Task: estimate the r²SCAN+U result for BiCoSnO5 (space group C2/c).
Answer: valence-band separation Ev1 − Ev2 within the VBM spin channel 0.00 eV

Task: estimate the r2SCAN result for rhombohedral Ba7GaB6O18 (space group R-3, no. 148) (remark: metallic, and in good metals electrons carry most of the heat).
Answer: Pugh ratio (K/G) 2.54, longitudinal wave speed cL 4.63 km s⁻¹, transverse elastic wave velocity vt 2.35 km s⁻¹, Debye-averaged speed of sound 2.64 km s⁻¹, characteristic Debye temperature Θ 321 K and lower limit of lattice thermal conductivity 0.87 W m⁻¹ K⁻¹

Task: estimate the r²SCAN+rVV10 shifted to the HSE06 gap result for monoclinic GaInTe3 (space group Cc, no. 9).
Answer: long-wavelength index of refraction 3.07, ε_inf 9.45, index of refraction at 589 nm 3.81, long-wavelength refractive-index anisotropy 0.125, 589 nm birefringence 0.369 and optical absorption edge at 1 μm⁻¹ (direct transitions only) 1.63 eV

Q: What does r²SCAN shifted to the HSE06 gap give for triclinic Be4K10O9 (space group P-1, no. 2)?
A: The optical absorption edge at 1 μm⁻¹ (direct transitions only) is 4.60 eV, the calculated onset energy in excess of the band gap Eg is 0.54 eV, the optical absorption edge at 10 μm⁻¹ (direct transitions only) is 5.98 eV, the 589 nm absorption coefficient due to k-conserving transitions is 0.00 per μm and the theoretical maximum power conversion efficiency of a 0.5 μm thick solar cell from direct absorption is 0.0 %.

Task: estimate the r²SCAN+rVV10 result for monoclinic AgKS2 (space group C2/c, no. 15).
Answer: electron mass 2° off the ab-plane normal 0.35 m_0, effective electron mass at 2° to the a direction 0.82 m_0 and me* along b 1.6 m_0

Q: What does r2SCAN give for orthorhombic ZnNiMg14 (space group Amm2, no. 38)?
A: The modulus of the zinc nuclear quadrupole coupling e²Qq/h is 2.28 MHz and the highest zero-field quadrupole resonance frequency of the Zn nuclei is 0.644 MHz.

Task: estimate the r²SCAN+rVV10 result for orthorhombic YSI (space group Pmmn, no. 59).
Answer: distance to the convex hull 0.0 meV/atom, cohesive energy per atom 5.04 eV/atom, ρ 4.03 g/cc and energy of formation including the spin-orbit interaction -2.071 eV/atom
When YSI (hexagonal) is measured, the density is 4.03 g/cm³ (X-ray density).

Q: What does r2SCAN give for hcp Sn (space group P63/mmc)?
A: The ΔEf is 0.24 eV/atom.
As measured, Sn (grey, Fd-3m) has a formation enthalpy of -2.19 kJ/mol, or -0.0227 eV/atom (298 K).